rev-vdW-DF2 gives CHCHCH adsorbed on Cu(111) (remark: this method missed its lab check) a formation energy (against CH4(g) and H2(g)) of 4.49 eV.